aqueous-phase hydrolysis of the Ge-S linkage by H₃O⁺ in the GeH₂(OH)-SGeH₃ cluster representing GeS₂, reactants plus 3 explicit H2O, etchant conc. 1 M, direct non-adduct route | B3LYP-D4/C-PCM (remark: this method missed its lab check; probably too high, as the hydronium must stay beside the bond) | Gibbs energy rise at 25 °C (between the two points that set ωB97M-V's barrier) 98.0 kJ/mol
the gas-phase dissociation NbFCl2⁺ → NbCl2 + F⁺ | ωB97M-V//ωB97X-D3(BJ) (remark: not checked against measurements) | dissociation energy at 0 K 15.02 eV
the gas-phase reaction Cd(NEt2)2 → Cd(NEt2) + NEt2 | a collision-limit estimate on r2SCAN-D4//PBE0-D3(BJ) (remark: not checked against measurements) | log10 of an upper bound on the high-pressure rate constant in s⁻¹ (200 °C) -2.3 | log10 of an upper bound on the high-pressure rate constant in s⁻¹ (300 °C) 1.7 | log10 of an upper bound on the high-pressure rate constant in s⁻¹ (400 °C) 4.4
bare monoclinic HfO2(-111), C atom (bonded to 3 H and N; one of 4 alike) of intact adsorbed Hf(NEtMe)4, coverage 0.76 per nm² | r2SCAN on r2SCAN+rVV10 geometries | Bader charge of C (ground state) 0.37 e | Bader charge of C (with the core hole, counting its charge) -0.77 e | adsorbate's gain of Bader electrons with the core hole (which overstates the charge transfer) 0.15 | range of the initial-state C 1s shifts over the like atoms (highest less lowest) 0.19 eV